compound & space group & method & surface energy [J/m²] \\
\hline
Nb6Ta2B (010) surface & #63 & r2SCAN & 2.4 \\